First-principles data

Crystal, Symmetry, System, Theory, Result
ZnSr2F6, P21/c, -, GGA-PBEsol, magnetic moment 0.00 μB/atom
Ag4Dy3Ge4, Immm, (114) surface plane, r²SCAN, work function 4.14 eV